With r2SCAN, we obtain for a Ga atom (bonded to 4 O; 3.55 Å from the defect) at an O vacancy (charge 0; the missing O was bonded to 3 In and 1 Zn; nearest metals In at 1.7 Å, Zn at 1.7 Å, In at 2.3 Å, In at 2.6 Å and Ga at 3.6 Å) in glassy InGaZnO₄ (remark: not checked against measurements; a learned potential made the glass; with the core hole its sign may differ) an initial-state contribution to the Ga 1s binding energy shift from the average over Ga atoms in the defect-free film of -0.32 eV and an initial-state Ga 1s core-level binding energy shift relative to the same atom in the defect-free structure of 0.10 eV.